Simulation summary

Calculations on In₂Al₂PBi₃ (P3m1, #156) with PBEsol yield an elastic constant C44 of 15.89 GPa, a νH of 0.311, a vL (polycrystal) of 3.360 km s⁻¹, a vt (polycrystal) of 1.759 km s⁻¹ and a θD^el of 185.3 K.

With PET-OMat-S (machine-learned potential), we obtain for Hf2ZnNi3Al2 (P-4m2) an elastic constant C44 of 51.27 GPa, a νH of 0.368, a vL (polycrystal) of 4.644 km s⁻¹, a vt (polycrystal) of 2.120 km s⁻¹ and a θD^el of 291.9 K.